Computed values

monoclinic hafnium oxide (space group P2_1/c), W_Hf–Si_Hf, spin magnetic moments of 2 and 1 μB in charge states 0 and -1, respectively, metastable in charge state -1 by DFT-r2SCAN (remark: from an extrapolated curve; such values missed their lab check) -> E_rel (q = -1, from the q = 0 geometry) 0.73 eV, Huang–Rhys factor in charge state -1, starting from the geometry of charge state 0 28
β-gallium oxide, V_O–Zr_Ga, CN(Ga site) = 6 O at 2.00 Å on average, CN(O site) = 3 Ga at 1.87 Å on average, total moment 0 μ_B in the +1 charge state and 1 μ_B in the 0 charge state by DD-r2SCAN (remark: the pair isn't bound at some charges; such values missed their lab check) -> E_rel (q = +1, from the q = 0 geometry) 1.29 eV, Huang–Rhys factor in charge state +1, starting from the geometry of charge state 0 51, 1D effective phonon energy ħΩ, charge +1, +1/0 CCD 21 meV, 1D effective phonon energy ħΩ, charge 0, +1/0 CCD 26 meV
α-quartz silica (space group P3_221), H_i–F_O, spin magnetic moments of 0 and 1 μB in charge states +2 and +1, respectively, metastable in charge state +1 by HISS (remark: one charge is never the lowest (negative U); the pair isn't bound at some charges; such values missed their lab check) -> E_rel (q = +2, from the q = +1 geometry) 3.13 eV
silicon-I, Cl_i–Se_Si, M_tot = 0 μ_B at q = +1, M_tot = 1 μ_B at q = 0 by DFT-r2SCAN (remark: it has rearranged away from the named sites; depends on the cell's size; such values missed their lab check) -> E_rel (q = +1, from the q = 0 geometry) 0.01 eV, Huang–Rhys factor in charge state +1, starting from the geometry of charge state 0 0.51, 1D effective phonon energy ħΩ, charge +1, +1/0 CCD 28 meV, E_rel (q = 0, from the q = +1 geometry) 0.01 eV, Huang–Rhys factor in charge state 0, starting from the geometry of charge state +1 0.48, 1D effective phonon energy ħΩ, charge 0, +1/0 CCD 26 meV
β-Si3N4 (space group P63/m), C on Si's site, net spin 0 μB at charge 0 and 1 μB at charge -1 by DFT-r2SCAN (remark: one charge is never the lowest (negative U); such values missed their lab check) -> E_rel (q = 0, from the q = -1 geometry) 1.49 eV, Huang–Rhys factor in charge state 0, starting from the geometry of charge state -1 20, 1D effective phonon energy ħΩ, charge 0, 0/-1 CCD 70 meV, 1D effective phonon energy ħΩ, charge -1, 0/-1 CCD 42 meV, full width at half maximum of the emission band at 0 K for hole capture at charge -1 0.48 eV
4H-SiC (space group P63mc), N on C's site next to a vacancy of C, on the hexagonal site of C and the quasi-cubic site of C, net spin 1 μB at charge 0 and 0 μB at charge -1 by DFT-r2SCAN (remark: such values missed their lab check) -> E_rel (q = 0, from the q = -1 geometry) 0.45 eV, Huang–Rhys factor in charge state 0, starting from the geometry of charge state -1 8.8, 1D effective phonon energy ħΩ, charge 0, 0/-1 CCD 45 meV, E_rel (q = -1, from the q = 0 geometry) 0.50 eV, Huang–Rhys factor in charge state -1, starting from the geometry of charge state 0 8.8, 1D effective phonon energy ħΩ, charge -1, 0/-1 CCD 51 meV
alpha-alumina, H_i–Zn_Al, M_tot = 2 μ_B at q = +2, M_tot = 1 μ_B at q = +1 by DD-r2SCAN (remark: it has rearranged away from the named sites; such values missed their lab check) -> E_rel (q = +2, from the q = +1 geometry) 1.78 eV, E_rel (q = +1, from the q = +2 geometry) 1.64 eV
tetragonal germanium dioxide, germanium-site vanadium, M_tot = 1 μ_B at q = 0, M_tot = 2 μ_B at q = -1 by DFT-r2SCAN (remark: such values missed their lab check) -> E_rel (q = 0, from the q = -1 geometry) 0.79 eV, Huang–Rhys factor in charge state 0, starting from the geometry of charge state -1 9.7, 1D effective phonon energy ħΩ, charge 0, 0/-1 CCD 77 meV, E_rel (q = -1, from the q = 0 geometry) 0.79 eV, Huang–Rhys factor in charge state -1, starting from the geometry of charge state 0 9.6, 1D effective phonon energy ħΩ, charge -1, 0/-1 CCD 76 meV
cubic BAs (space group F-43m), Ge on B's site, net spin 0 μB at charge +1 and 1 μB at charge 0 by HISS (remark: such values missed their lab check) -> E_rel (q = +1, from the q = 0 geometry) 0.02 eV, Huang–Rhys factor in charge state +1, starting from the geometry of charge state 0 0.56, 1D effective phonon energy ħΩ, charge +1, +1/0 CCD 37 meV, E_rel (q = 0, from the q = +1 geometry) 0.02 eV, Huang–Rhys factor in charge state 0, starting from the geometry of charge state +1 0.53, 1D effective phonon energy ħΩ, charge 0, +1/0 CCD 34 meV
cubic yttrium oxide, Ni_Y center, Y site surrounded by 6 O atoms averaging 2.28 Å away, m_tot(q = -1) = 2 μB, m_tot(q = -2) = 1 μB, q = -1 not in its ground-state configuration by DD-r2SCAN (remark: from an extrapolated curve; such values missed their lab check) -> E_rel (q = -2, from the q = -1 geometry) 1.95 eV
zinc-blende AlAs (space group F-43m), vacancy of Al, net spin 1 μB at charge -2 and 0 μB at charge -3 by DFT-r2SCAN (remark: from an extrapolated curve; such values missed their lab check) -> E_rel (q = -2, from the q = -3 geometry) 0.25 eV, Huang–Rhys factor in charge state -2, starting from the geometry of charge state -3 15
A-type lanthanum oxide, C_O center, M_tot = 1 μ_B at q = -1, M_tot = 0 μ_B at q = -2 by HISS (remark: such values missed their lab check) -> E_rel (q = -1, from the q = -2 geometry) 0.76 eV, Huang–Rhys factor in charge state -1, starting from the geometry of charge state -2 21, 1D effective phonon energy ħΩ, charge -1, -1/-2 CCD 28 meV, E_rel (q = -2, from the q = -1 geometry) 0.76 eV, Huang–Rhys factor in charge state -2, starting from the geometry of charge state -1 21, 1D effective phonon energy ħΩ, charge -2, -1/-2 CCD 28 meV